First-principles data

According to DD-r2SCANH, BeB2O4 (space group #82) has an excess of the least direct gap over the band gap by DD-r2SCANH of 0.21 eV.

At the DD-r2SCANH with spin-orbit coupling level, Cs2CaBr4 (space group #55) shows an excess of the least direct gap over the band gap by DD-r2SCANH of 0.00 eV.

At the DD-r2SCANH with spin-orbit coupling level, InAlO3 (space group P63/mmc) shows an excess of the least direct gap over the band gap by DD-r2SCANH of 0.32 eV.

At the DD-r2SCANH with spin-orbit coupling level, Pb3ScAl3O6(PO4)2 (space group #150) shows an excess of the least direct gap over the band gap by DD-r2SCANH of 0.18 eV.

At the DD-r2SCANH with spin-orbit coupling level, ThZrCl8 (space group #82) shows an excess of the least direct gap over the band gap by DD-r2SCANH of 0.19 eV.

At the DD-r2SCANH with spin-orbit coupling level, high-temperature BaSiO3 shows an excess of the least direct gap over the band gap by DD-r2SCANH of 0.13 eV.

According to DD-r2SCANH with spin-orbit coupling, K2HfO3 (space group #12) has an excess of the least direct gap over the band gap by DD-r2SCANH of 0.00 eV.

At the DD-r2SCANH with spin-orbit coupling level, LaHCl2 (space group #194) shows an excess of the least direct gap over the band gap by DD-r2SCANH of 0.11 eV.

According to DD-r2SCANH, berlinite AlPO4 has an excess of the least direct gap over the band gap by DD-r2SCANH of 0.12 eV.

At the DD-r2SCANH with spin-orbit coupling level, Na2PbI4 (space group #12) shows an excess of the least direct gap over the band gap by DD-r2SCANH of 0.13 eV.

According to DD-r2SCANH with spin-orbit coupling, KTaF6 (space group #225) has an excess of the least direct gap over the band gap by DD-r2SCANH of 0.00 eV.

At the DD-r2SCANH level, Be2B2O5 (space group P21) shows an excess of the least direct gap over the band gap by DD-r2SCANH of 0.36 eV.